First-principles data

compound & case & method & remark & result \\
\hline
OH-terminated a-SiO2, 4.1 OH/nm² & etch step (*O)2Si(OH)2 + HCl(g) → (*O)2SiCl(OH) + H2O(g) (HCl replacing OH), initial Si site coordination: 4 O at 1.60/1.63/1.64/1.64 Å, A_cell = 1.45 nm² & transition-state theory on ωB97M-V//r2SCAN+rVV10 & r2SCAN+rVV10 missed its lab check on barriers; one patch of a glass that a learned potential made; one site of one small amorphous model; the surface is metastable, as it has a lower form & log10 of the reaction rate per free site (s⁻¹) from the gas at 1 Torr and 25 °C -8.3; log10 of the reaction rate per free site (s⁻¹) from the gas at 1 Torr and 250 °C -3.7; log10 of the reaction rate per free site (s⁻¹) from the gas at 1 Torr and 600 °C -1.2; log10 of the rate constant (s⁻¹) from the adsorbed state at 25 °C -3.0; log10 of the rate constant (s⁻¹) from the adsorbed state at 250 °C 3.4; log10 of the rate constant (s⁻¹) from the adsorbed state at 600 °C 6.8 \\
Cl-terminated Ge(111) (one Cl per surface Ge atom) & etch step (*Ge)3GeCl + MeOH(g) → (*Ge)3Ge(OCH3) + HCl(g) (MeOH replacing Cl), A_cell = 1.25 nm² & transition-state theory on rev-vdW-DF2//r2SCAN+rVV10 & r2SCAN+rVV10 missed its lab check on barriers & log10 of the reaction rate per free site in s⁻¹ from the gas phase at 1 Torr and 25 °C -14.4; log10 of the reaction rate per free site in s⁻¹ from the gas phase at 1 Torr and 250 °C -8.1; log10 of the reaction rate per free site in s⁻¹ from the gas phase at 1 Torr and 600 °C -4.6; log10 of the rate constant in s⁻¹ for reaction from the adsorbed state at 25 °C -6.9; log10 of the rate constant in s⁻¹ for reaction from the adsorbed state at 250 °C 0.2 \\
H-covered Si0.5Ge0.5(001)-2×1, coherently strained to Si (−2.0% in-plane strain) & reaction Ge2H6(g) + H* → GeH3* + GeH4(g) (exchange with a surface group; the molecule's Ge atom gives one of its own H atoms to the leaving group, and takes the surface's) at a surface Si atom, in-plane supercell area 2.36 nm² & transition-state theory on HSE06-D3(BJ)//r2SCAN+rVV10 & not checked against measurements; a lower path may exist; one random arrangement of the alloy & log10 of the reaction rate per free site in s⁻¹ from the gas at 1 Torr and 400 °C -7.5; log10 of the reaction rate per free site in s⁻¹ from the gas at 1 Torr and 600 °C -5.1; log10 of the reaction rate per free site in s⁻¹ from the gas at 1 Torr and 800 °C -3.6; log10 of the reaction rate per free site in s⁻¹ from the gas at 1 Torr and 1000 °C -2.5; log10 of the rate constant in s⁻¹ from the adsorbed state at 400 °C -0.4; log10 of the rate constant in s⁻¹ from the adsorbed state at 600 °C 2.8 \\
H-terminated Si(110) (one H per surface Si atom) & etch step (*Si)(*SiH)2SiH + HCl(g) → (*SiH)2SiHCl + *SiH (HCl breaking the Si-Si back bond), A_cell = 1.25 nm² & transition-state theory on HSE06-D3(BJ)//r2SCAN+rVV10 with a CCSD(T) cluster correction & r2SCAN+rVV10 missed its lab check on barriers & log10 of the reaction rate per free site in s⁻¹ from the gas phase at 1 Torr and 25 °C -36.2; log10 of the reaction rate per free site in s⁻¹ from the gas phase at 1 Torr and 250 °C -19.3; log10 of the reaction rate per free site in s⁻¹ from the gas phase at 1 Torr and 600 °C -10.2; log10 of the rate constant in s⁻¹ for reaction from the adsorbed state at 25 °C -29.5 \\
otherwise H-covered 4H-SiC(0001) & reaction SiCl3CH3(g) → SiCl2CH3* + Cl* (dissociative adsorption) at two neighbouring top atoms (bare Si and bare Si), 0.98 nm² cell & transition-state theory on ωB97M-V//r2SCAN+rVV10 & r2SCAN+rVV10 missed its lab check on barriers; a spin crossing wasn't calculated; its electronic state is in doubt & log10 of the reaction rate per free site in s⁻¹ from the gas at 1 Torr and 1100 °C 3.1; log10 of the reaction rate per free site in s⁻¹ from the gas at 1 Torr and 1350 °C 2.9; log10 of the reaction rate per free site in s⁻¹ from the gas at 1 Torr and 1600 °C 2.8 \\
NiCl2(10-14) & ligand transfer Cl* + HCOOH → HCOO* + HCl, which hands HCOO to a top Ni atom (originally bonded to 5 Cl), 1.44 nm² cell & transition-state theory on HSE06-D3(BJ)//r2SCAN+rVV10 & r2SCAN+rVV10 missed its lab check on barriers; a lower path may exist; the products lie above the transition state & log10 of the reaction rate per free site (s⁻¹) from the gas at 1 Torr and 150 °C -2.4; log10 of the reaction rate per free site (s⁻¹) from the gas at 1 Torr and 250 °C -1.7; log10 of the reaction rate per free site (s⁻¹) from the gas at 1 Torr and 350 °C -1.3; log10 of the rate constant (s⁻¹) from the adsorbed state at 150 °C -0.4; log10 of the rate constant (s⁻¹) from the adsorbed state at 250 °C 2.1; log10 of the rate constant (s⁻¹) from the adsorbed state at 350 °C 3.8 \\
β-Si3N4(0001) with NH2 and NH coverages of 6.0 and 6.0 nm⁻² & etch step (*N)2(*NH)GeF + HF(g) → (*N)2GeF2···*NH2 (HF adding across the Ge-N back bond (to *NH); Ge in place of the reacting Si atom), A_cell = 1.50 nm² & transition-state theory on HSE06-D3(BJ)//r2SCAN+rVV10 with a ωB97M-V cluster correction & r2SCAN+rVV10 missed its lab check on barriers; a higher saddle may lie on the way & log10 of the reaction rate per free site in s⁻¹ from the gas phase at 1 Torr and 250 °C -2.5; log10 of the reaction rate per free site in s⁻¹ from the gas phase at 1 Torr and 600 °C -0.6; log10 of the rate constant in s⁻¹ for reaction from the adsorbed state at 25 °C -7.6; log10 of the rate constant in s⁻¹ for reaction from the adsorbed state at 250 °C 1.0; log10 of the rate constant in s⁻¹ for reaction from the adsorbed state at 600 °C 5.6 \\
clean Si(001)-2×1, with one Ga atom in the nearest like top site that isn't bonded to the site & reaction SiH2Cl2(g) → SiHCl2* + H* (dissociative adsorption) at the two atoms of one dimer (bare Si and bare Si), 2.36 nm² cell & transition-state theory on rev-vdW-DF2//r2SCAN+rVV10 & r2SCAN+rVV10 missed its lab check on barriers & log10 of the reaction rate per free site in s⁻¹ from the gas at 1 Torr and 400 °C 1.8; log10 of the reaction rate per free site in s⁻¹ from the gas at 1 Torr and 600 °C 1.7; log10 of the reaction rate per free site in s⁻¹ from the gas at 1 Torr and 800 °C 1.7; log10 of the reaction rate per free site in s⁻¹ from the gas at 1 Torr and 1000 °C 1.7; log10 of the rate constant in s⁻¹ from the adsorbed state at 400 °C 8.8; log10 of the rate constant in s⁻¹ from the adsorbed state at 600 °C 9.5 \\
clean TiO2 anatase (101) & etch step *Ti + *OH + HBr(g) → *Ti-Br + H2O(g) (HBr turning OH into H2O; once the site has reacted with 1 HBr), A_cell = 1.16 nm² & transition-state theory on r2SCAN+rVV10 & not checked against measurements; the barrier may be largely the molecule's release from another site; the products lie above the transition state & log10 of the reaction rate per free site in s⁻¹ from the gas phase at 1 Torr and 250 °C 4.4; log10 of the reaction rate per free site in s⁻¹ from the gas phase at 1 Torr and 600 °C 3.8; log10 of the rate constant in s⁻¹ for reaction from the adsorbed state at 25 °C 3.3; log10 of the rate constant in s⁻¹ for reaction from the adsorbed state at 250 °C 7.5; log10 of the rate constant in s⁻¹ for reaction from the adsorbed state at 600 °C 9.8 \\
hydroxylated monoclinic ZrO2(-111), with 4.5 bridging OH per nm² & reaction O-Hf(NMe2)3* + H2O → O-Hf(NMe2)2(OH)* + HNMe2 (co-reactant's ligand exchange; following O-H* + Hf(NMe2)4 → O-Hf(NMe2)3* + HNMe2; the grafted Hf is bonded to two O of the surface), 1.33 nm² cell & transition-state theory on ωB97M-V//r2SCAN+rVV10 & r2SCAN+rVV10 missed its lab check on barriers; the barrier may be largely the molecule's release from another site & log10 of the reaction rate per free site in s⁻¹ from the gas at 1 Torr and 300 °C 0.7; log10 of the reaction rate per free site in s⁻¹ from the gas at 1 Torr and 400 °C 0.9; log10 of the rate constant in s⁻¹ from the adsorbed state at 100 °C -4.8; log10 of the rate constant in s⁻¹ from the adsorbed state at 200 °C -1.1; log10 of the rate constant in s⁻¹ from the adsorbed state at 300 °C 1.4; log10 of the rate constant in s⁻¹ from the adsorbed state at 400 °C 3.1 \\
clean MgO(100) surface & etch step CH2F2(g) → CH2F (on 1 Mg and 1 O) + F (on 1 Mg) (CH2F2 breaking its C-F bond), A_cell = 1.41 nm² & transition-state theory on RPBE//r2SCAN+rVV10 & not checked against measurements & log10 of the reaction rate per free site in s⁻¹ from the gas phase at 1 Torr and 25 °C -39.5; log10 of the reaction rate per free site in s⁻¹ from the gas phase at 1 Torr and 250 °C -21.8; log10 of the reaction rate per free site in s⁻¹ from the gas phase at 1 Torr and 600 °C -12.1 \\